hybrid DFT (HSE06) gives ScHfNi [P4/nmm] an average volume per atom of 19.8 Å3/atom.

HSE06+D3 gives Li2TeI6 [R-3] an average volume per atom of 35.9 Å3/atom.

HISS gives Ti5SnIn2O2 [I4/mmm] an average volume per atom of 15.8 Å3/atom.

PET-OMat-S (machine-learned potential) gives AlBN2 [Pmn2_1] (at 8 GPa) an average volume per atom of 7.9 Å3/atom.

PET-OMat-S (machine-learned potential) predicts that Mn2GaGe [Fm-3m] has an average volume per atom of 12.9 Å3/atom.

DFT (LDA) predicts that KAgC2 [P4/mmm] (-2.25% biaxial strain in the (110) plane) has an average volume per atom of 21.1 Å3/atom.

DFT-PBEsol predicts that MgZnCd2Te4 [Pm] has an average volume per atom of 32.4 Å3/atom.

rev-vdW-DF2 gives MgZn2WAs4 [I-42m] an average volume per atom of 24.5 Å3/atom.

hybrid DFT (HSE06) predicts that Ba2N2Cl [C2/c] has an average volume per atom of 23.8 Å3/atom.

DFT-PBEsol predicts that Sr3Sc2O5S [P4/mmm] has an average volume per atom of 15.9 Å3/atom.

EAM (force field) predicts that Pt3Ag2Cu [P-3m1] has an average volume per atom of 14.6 Å3/atom.

DFT-PBEsol gives CsRbOsO2F4 [Cm] (-3% biaxial strain in the (001) plane) an average volume per atom of 17.2 Å3/atom.

PET-OMat-S (machine-learned potential) predicts that Sr4Au2N [I4/mmm] has an average volume per atom of 30.2 Å3/atom.

AM05 predicts that Li2CaGeSe2S2 [Fmm2] has an average volume per atom of 21.0 Å3/atom.

PET-OMAD-S (machine-learned potential) predicts that Al3GaC2O2 [Fmm2] (+0.8% uniaxial strain along [010]) has an average volume per atom of 11.4 Å3/atom.

HISS+SOC predicts that Pb3Sn2S2Se3 [R3m] (-0.5% biaxial strain in the (11-20) plane) has an average volume per atom of 27.4 Å3/atom.